We ran r2SCAN+rVV10 on a surface Ti atom (bonded to 2 F and 3 O, and to 2 O of the adsorbate; 1.0 Å below the adsorbate-free surface's top heavy atom) beside intact adsorbed acetylacetone (enol) on anatase TiO$_2$(101) fluorinated to 5.2 terminal and 5.2 bridging F per nm² (coverage 0.86 per nm²) (remark: a bond of the surface opens) and found that its length of the shortest titanium–fluorine bond is 1.75 Å, its maximum bond distance r$_{max}$(Ti–F) is 2.03 Å, its length of the shortest titanium–oxygen bond is 1.99 Å, its maximum bond distance r$_{max}$(Ti–O) is 2.19 Å, its smallest r(Ti–O) to the adsorbed species is 2.05 Å and its longest Ti–O bond length to the adsorbate is 2.35 Å.